Computed values

HgPd2Sc2 (P4mm) was studied in r²SCAN+rVV10, where its density equals 8.98 g/cm³, its energy above competing phases equals 97 meV/atom, its cohesive energy equals 4.33 eV/atom and its states at Fermi level equals 0.53 per eV per atom.
Within DFT (r2SCAN), SrNiF6 (R-3m) is found to have a density of 4.48 g/cm³, an energy above competing phases of -137 meV/atom and a cohesive energy of 4.21 eV/atom.
PtLa2CaGe2 (Pnma) (spin-restricted) was studied in DFT (r2SCAN), where its density equals 6.87 g/cm³ and its cohesive energy equals 4.90 eV/atom.
BaNH (Pnma) was studied in r²SCAN+rVV10, where its density equals 4.96 g/cm³, its energy above competing phases equals -80 meV/atom and its cohesive energy equals 3.90 eV/atom.
InCu4Hf (P63mc) was studied in DFT (r2SCAN), where its density equals 10.51 g/cm³, its energy above competing phases equals 22 meV/atom, its cohesive energy equals 4.19 eV/atom and its states at Fermi level equals 0.63 per eV per atom.
AlSrH5 (Ama2) was studied in r²SCAN+rVV10, where its density equals 2.75 g/cm³, its energy above competing phases equals 10 meV/atom and its cohesive energy equals 2.90 eV/atom.
barium magnesium orthosilicate (P63) was studied in DFT (r2SCAN), where its density equals 3.98 g/cm³, its energy above competing phases equals 26 meV/atom and its cohesive energy equals 5.98 eV/atom.
rhombohedral lanthanum aluminium oxide was studied in DFT (r2SCAN), where its density equals 6.51 g/cm³, its energy above competing phases equals -70 meV/atom and its cohesive energy equals 6.83 eV/atom. When it is measured, the density is 6.51 g/cm³ (rhombohedral perovskite).
Within DFT (r2SCAN), RhLaSb (Pnma) is found to have a density of 8.56 g/cm³, an energy above competing phases of -12 meV/atom, a cohesive energy of 5.07 eV/atom and a states at Fermi level of 0.75 per eV per atom.
PaOTe (P4/nmm) was studied in DFT (r2SCAN), where its density equals 8.87 g/cm³, its energy above competing phases equals -62 meV/atom, its cohesive energy equals 6.33 eV/atom and its states at Fermi level equals 0.12 per eV per atom.
Ac2CeO4S (R-3m) was studied in r²SCAN+U, where its density equals 7.66 g/cm³ and its energy above competing phases equals 61 meV/atom.
Within DFT (r2SCAN), Sn2Cu8S9 (P1) is found to have a density of 4.88 g/cm³, an energy above competing phases of 30 meV/atom, a cohesive energy of 3.75 eV/atom and a states at Fermi level of 0.45 per eV per atom.
ThTeF2 (P21/m) was studied in r²SCAN+D4, where its density equals 7.92 g/cm³ and its energy above competing phases equals 74 meV/atom.
barium metaantimonate (P-31m) was studied in DFT (r2SCAN), where its density equals 5.56 g/cm³, its energy above competing phases equals -155 meV/atom and its cohesive energy equals 4.76 eV/atom.
CaAs2O6 (P-31m) was studied in DFT (r2SCAN), where its density equals 4.59 g/cm³, its energy above competing phases equals -78 meV/atom and its cohesive energy equals 4.70 eV/atom.
Rb2NaHoCl6 (I4/m) was studied in r²SCAN+rVV10, where its density equals 3.32 g/cm³ and its energy above competing phases equals -14 meV/atom.
Rh4Ti6Sr (P4/nmm) was studied in DFT (r2SCAN), where its density equals 6.60 g/cm³, its energy above competing phases equals 53 meV/atom, its cohesive energy equals 5.30 eV/atom and its states at Fermi level equals 0.81 per eV per atom.
C15 BiAu2 was studied in DFT (PBEsol), where its density equals 15.97 g/cm³ and its states at Fermi level equals 0.21 per eV per atom. Experimentally, BiAu2 (Fd-3m) has a density of 15.891 g/cm³ (maldonite, X-ray density).
Within DFT (r2SCAN), ErZrRu2 (P4/mmm) is found to have a density of 10.62 g/cm³, an energy above competing phases of -13 meV/atom and a states at Fermi level of 0.35 per eV per atom.
Within r²SCAN+rVV10, ThYH4 (P4/mmm) is found to have a density of 7.14 g/cm³, an energy above competing phases of -2 meV/atom, a cohesive energy of 4.05 eV/atom and a states at Fermi level of 0.22 per eV per atom.
Within DFT (r2SCAN), OsTc4TiN2 (P-6m2) is found to have a density of 11.51 g/cm³, an energy above competing phases of 88 meV/atom, a cohesive energy of 6.45 eV/atom and a states at Fermi level of 0.57 per eV per atom.
Within DFT (r2SCAN), LiPbF3 (R3m) is found to have a density of 7.37 g/cm³, an energy above competing phases of 12 meV/atom and a cohesive energy of 4.20 eV/atom.
MgGeS3 (Cc) was studied in DFT (r2SCAN), where its density equals 2.86 g/cm³, its energy above competing phases equals 64 meV/atom and its cohesive energy equals 3.77 eV/atom.
Within DFT (r2SCAN), BaZnC2O6 (R-3) is found to have a density of 4.32 g/cm³, an energy above competing phases of 25 meV/atom and a cohesive energy of 5.56 eV/atom.
Within DFT (r2SCAN), sodium orthophosphate (I-42m) is found to have a density of 2.69 g/cm³, an energy above competing phases of 47 meV/atom and a cohesive energy of 4.57 eV/atom. As measured, Na3PO4 (P-421c) has a cohesive energy of 3550.7 kJ/mol (enthalpy of atomisation at 298 K).
Within r²SCAN+rVV10, NiAs-type magnesium polonide is found to have a density of 6.80 g/cm³, an energy above competing phases of 16 meV/atom and a cohesive energy of 2.85 eV/atom. In experiments on MgPo (P63/mmc), the density is 6.7 g/cm³ (NiAs type, calculated from lattice parameters).
Zr2Al4C5 (R-3m) was studied in DFT (r2SCAN), where its density equals 4.40 g/cm³, its energy above competing phases equals 28 meV/atom, its cohesive energy equals 6.31 eV/atom and its states at Fermi level equals 0.17 per eV per atom.
Within DFT (r2SCAN), Rh4Al3Ge (Im-3m) is found to have a density of 8.77 g/cm³, an energy above competing phases of 101 meV/atom, a cohesive energy of 5.47 eV/atom and a states at Fermi level of 0.55 per eV per atom.
Cs3Rb4GdO5 (P1) was studied in DFT (r2SCAN), where its density equals 4.68 g/cm³, its energy above competing phases equals 22 meV/atom and its cohesive energy equals 3.40 eV/atom.
InLa9N6 (Cmmm) was studied in DFT (PBE), where its density equals 6.67 g/cm³, its cohesive energy equals 5.58 eV/atom and its states at Fermi level equals 0.52 per eV per atom.
Within r²SCAN+rVV10, TiCrO5 (C2/c) is found to have a density of 3.31 g/cm³, an energy above competing phases of 40 meV/atom and a cohesive energy of 5.65 eV/atom.
Within r²SCAN+rVV10, YSbSe (I4/mmm) is found to have a density of 6.37 g/cm³, an energy above competing phases of 16 meV/atom, a cohesive energy of 4.82 eV/atom and a states at Fermi level of 0.08 per eV per atom.